Simulation summary

DFT-r2SCAN predicts that a neutral vacant Ga site (site 5 of 5) in InGa5As3Sb3 (Pmm2) (supercell size: 24 atoms, reference: pure elements) has a ΔEf of 3.47 eV. DFT-r2SCAN predicts that a neutral vacant Tl site in Tl2SeBr6 (I4/m) (36 atoms/cell) has an average nearest-neighbor outward relaxation at the defect site of 0.036 angstrom and a max. displacement of host atoms of 0.117 angstrom. DFT-r2SCAN gives Zr4Ru (I4/m) a mean density of states in a window of roughly ±0.4 eV centred on EF of 1.016 states/eV per atom. DFT-HSE06 gives a neutral vacant Si site in Co3Si (Pm-3m) (Co-rich limit, 32-atom supercell) (remark: doubtful: it includes the strain energy of another functional's geometry) a ΔEf of 0.59 eV. DFT-r2SCAN predicts that the (110) surface of In5As2Sb3 (C2/m) (7.8 Å film) (remark: doubtful: it includes the strain energy of another functional's geometry) has a surface energy of 0.34 J m⁻². DFT-r2SCAN gives neutral antisite Cu on the Ag sublattice in AgCu2 (Fd-3m) (Cu-rich limit, 48-atom supercell) a ΔEf of 0.61 eV. DFT (LDA) predicts that a Ge-for-In substitution (site 4 of 8) in In4TeSe2S (Pm) (1 out of 16) (remark: doubtful) has a M_tot per cell of 0.441 Bohr magnetons and a maximum spin magnetic moment on a single atom of 0.076 Bohr magnetons. GW (G0W0@PBE) predicts that neutral antisite Si on the Ge sublattice in ordered Ge0.125Si0.875 (Pmma) (32 atoms/cell) has a calculated widest band gap in the vicinity of the Fermi level of 0.978 eV and a calculated energy separation between the highest filled and lowest empty states of 0.978 eV. DFT-HSE06 gives Cs3TlCd2Ti2O8 (P-4) a volume of 20.0 Å³ per atom. DFT (LDA) predicts that Ni2InTe (Pbcm) has a mean density of states in a window of roughly ±0.4 eV centred on EF of 0.602 states/eV per atom. HSE06+D3(BJ) gives a 2D form of In2Te3 (indium sesquitelluride) (P1) (2 layers thick) (remark: doubtful) a VBM depth below vacuum of 5.71 eV. r2SCAN+SOC gives the (10-10) surface of Ca3ZnAl3Sn2 (P-62m) (12.6 Å film) a mean density of states in a window of roughly ±0.2 eV centred on EF of 0.358 states/eV per atom.